Q: What does BEEF-vdW on rev-vdW-DF2 geometries give for an ordered monolayer of the thiol C11H25NS (R-SH → RS* + ½ H2, R = 11-aminoundecyl) on bare Ru(0001) (remark: this kind of calculation missed its lab check)?
A: The coverage Γ of lowest E per molecule (tested at 3.97, 4.54 and 5.29) is 5.29 molecules/nm².